Computed values

formula; space group; observed; functional; heat of formation [eV/atom]
MgCd₄O₅; I4̄; -; r2SCANh; -1.49
AcVO₄; I4₁/amd; -; r2SCAN meta-GGA; -3.30
LaY₃P₄; R3̄m; -; r2SCAN+rVV10; -1.85
SnGe₅As₄; C2/m; -; r2SCAN meta-GGA; 0.01
YCuSiSe4; I-4; -; r2SCAN+rVV10; -0.96
Co2NiSi; F-43m; -; r2SCAN meta-GGA; -0.22
PbLuS₂; R3̄m; -; r2SCAN meta-GGA; -1.48
Cu₂ZrCl₆; R3̄; -; r2SCAN meta-GGA; -1.42
Na₈Li₃Au₅O₈; Amm2; -; r2SCANh; -1.20
Rh₂S₃; Pbcn; formation enthalpy -243 kJ/mol, or -0.504 eV/atom (orthorhombic, 298 K); r2SCAN+rVV10; -0.65
Sm₆Mo₅Te₂₈; Cm; -; r2SCAN meta-GGA; -0.81
LaCuI; P3̄m1; -; GGA-PBE; -0.82